Al4GaAs4Sb (space group R3m)
functional: DFT-PBEsol
formation energy from the elements: -0.35 eV per atom

AuAsP2S7 (space group C2)
functional: DFT-PBE
remark: doubtful: it relaxed to a cell whose proportions differ from the given one's by over 8%
V/N: 27.4 Å³ per atom